DFT results

* diffusion of O along the Σ11 (332)[1-10] symmetric tilt GB in fcc Cu: GGA-PBEsol (remark: the same calculation in r2SCAN missed its lab check) segregation energy from its most stable site in bulk Cu (negative if bound) -1.06 eV